- a 4-atom Sn cluster on bare Si(100), with buckled dimers (p(2×2)), lowest form found, unreacted with the surface: HSE06+D3(BJ)//r2SCAN+rVV10 (remark: the same calculation in r2SCAN+rVV10 missed its lab check; the program warned about an electronic state; the flat form isn't level) mean adsorption energy per atom relative to free atoms (positive = exothermic) 3.82 eV, splitting energy into 2-atom + 2-atom adsorbed clusters 0.35 eV
- Pt ad-cluster of 6 atoms on Cu(100), lowest form found, unreacted with the surface: DFT (PBEsol) (remark: the same calculation in r2SCAN+rVV10 missed its lab check; a larger cell may hold a lower, longer shape; rests on an intact structure that is metastable against reacting with the surface; the program warned about an electronic state) mean adsorption energy per atom relative to free atoms (positive = exothermic) 6.01 eV